pair of neutral Sn and Sb atoms in vacuum, head-on approach along the lowest potential curve found, at the stated c.m. energy
functional: scalar-relativistic ωB97M-V
remark: not checked against measurements
distance of closest approach (at 1 eV): 2.047 Å
distance of closest approach (at 3 eV): 1.948 Å
distance of closest approach (at 10 eV): 1.761 Å
distance of closest approach (at 30 eV): 1.526 Å
distance of closest approach (at 100 eV): 1.243 Å
distance of closest approach (at 300 eV): 0.997 Å

SiH3SiH* dissociation to SiH3* + SiH* on CoSi2(111)-Si
functional: harmonic transition-state theory on RPBE//rev-vdW-DF2
remark: an earlier saddle may be higher
log10 of the forward rate constant in s⁻¹ (200 °C): 5.7
log10 of the forward rate constant in s⁻¹ (300 °C): 6.8
log10 of the forward rate constant in s⁻¹ (400 °C): 7.6
log10 of the backward rate constant in s⁻¹ (300 °C, per site at unit coverages): 1.8

reaction Ru(tmm)(CO)3* → Ru(CO)3* + tmm* on Ru(0001) precovered with 10.1 O per nm², 1.59 nm² cell, tmm: trimethylenemethane
functional: RPBE//rev-vdW-DF2
remark: the barrier may be far too high, as the path may not begin at the reactant's lowest pose; DFT didn't follow the whole path
energy of the transition state relative to the gas-phase reactant: 2.80 eV

reaction ring-C6* → chain-C6* on δ-Ni2Si(100), chain-C6: a chain of bare carbon atoms, ring-C6: a ring of bare carbon atoms
functional: non-spin-polarized r2SCAN+rVV10//rev-vdW-DF2 in VASP
remark: the same calculation in rev-vdW-DF2 missed its lab check; these minima needn't be the lowest
forward barrier from the local minimum just before the transition state: 0.268 eV
reverse barrier from the local minimum just after the transition state: 0.827 eV